DFT results

HSE06@PBE gives GaAl2BAs4 [Cm] a calculated minimum direct band gap of 1.257 eV.